Simulation summary

With DFT-PBEsol, we obtain for Sc4Si3Ge (Cm) a K0 of 106 GPa. With GFN1-xTB (tight binding), we obtain for rhombohedral InGa4NAs4 (R3m) (remark: without LO-TO splitting) a highest optical phonon frequency at Γ of 449 cm⁻¹.